In2Au2SbAs2P (Pmm2) | PBE | enthalpy of formation: 0.03 eV/atom
cubic Ag2O, -1.6% biaxial strain in the (001) plane | PBE | calculated bandgap energy: 0.00 eV [experiment: unstrained Ag2O (Pn-3m): band gap 1.46 eV]